Task: estimate the r2SCAN result for ScNi4Be (P6/mmm).
Answer: bulk modulus 170 GPa

Q: What does r2SCAN give for Ca3Ni9Zn4Al2 (Cmmm)?
A: The magnetic moment is 0.0 μB/atom.